Calculated properties

With r²SCAN, we obtain for intermetallic Nb3Cu in Pm-3n, no. 223 a Poisson's ratio (Hill average) of 0.330, a longitudinal speed of sound in a polycrystal of 5.592 km/s, a transverse speed of sound in a polycrystal of 2.820 km/s and an elastic Debye temperature of 369.1 K.

With SCAN+rVV10, we obtain for In2Ga2NSb3 in P3m1, no. 156 (with the lattice vectors of In2Al2NSb3) a density of states within about 0.2 eV of the Fermi level of 0.160 states/eV per atom.

Calculations on Bi2Sb2S3Te3 in R-3m, no. 166 ([1-100]–[0001] shear strain: +4.5%) with r2SCAN+D3(BJ) yield a computed band gap of 0.0 eV.

Calculations on the chromium boride CrB3 in R-3m, no. 166 with HSE06 (remark: without LO-TO splitting) yield a highest zone-center phonon of 1028 cm⁻¹.

With PBEsol, we obtain for Ba2IrNiO6 in Fm-3m (+2% biaxial strain in the (001) plane) a computed band gap of 0.0 eV.

With MACE-MPA-0 (machine-learned potential), we obtain for KIBr2 in P6_3/mmc, no. 194 (remark: without LO-TO splitting) a highest zone-center phonon of 226 cm⁻¹.

With LDA (VWN), we obtain for Pt5S3Se5Te2 in P3m1, no. 156 (at p = 8 GPa) a density of states within about 0.4 eV of the Fermi level of 0.290 states/eV per atom.

With PBEsol+SOC, we obtain for the cobalt palladium arsenide CoPdAs in F-43m, no. 216 (with the lattice vectors of RuPdAs) a magnetic moment of 0.1 μB per atom.

Calculations on InGeS in P4/nmm, no. 129 with HSE06 yield a volume of 21 Å³ per atom.

With PET-OMat-S (machine-learned potential), we obtain for In5AlN3P3 in P3m1, no. 156 ([0001]–[1-100] shear strain: +5.4%) (remark: without LO-TO splitting) a highest zone-center phonon of 665 cm⁻¹.

With r²SCAN, we obtain for the potassium magnesium antimonide KMg4Sb3 in R-3m, no. 166 a volume of 30 Å³ per atom.

With MACE-MPA-0 (machine-learned potential), we obtain for Sr2Ru4Si2AsP in Amm2, no. 38 ([010] axis strained by -3%, remaining dimensions unchanged) (remark: without LO-TO splitting) a highest zone-center phonon of 363 cm⁻¹.

With rev-vdW-DF2, we obtain for AlBN2 in Pm, no. 6 (at p = 2.5 GPa) (remark: without LO-TO splitting) a highest zone-center phonon of 1374 cm⁻¹.

Calculations on intermetallic Ta3NbNi4Ga4 in P-43m, no. 215 with PBEsol yield a transverse speed of sound in a polycrystal of 3.022 km/s and an elastic Debye temperature of 404.1 K.

Calculations on the cesium rubidium bismuth fluoride CsRb2BiF6 in R3, no. 146 (-0.5% (0001) biaxial strain) with HSEsol yield a computed smallest direct gap of 6.224 eV, an energy relative to the unstrained cell of 0.169 meV/atom and a mean in-plane stress, positive in tension of -0.235 GPa.

Calculations on Sc2GeSb2Te7 in P-3m1, no. 164 (ε_biax = +2% in the (0001) plane, all other strains zero) with HSE06 yield a computed band gap of 0.8 eV.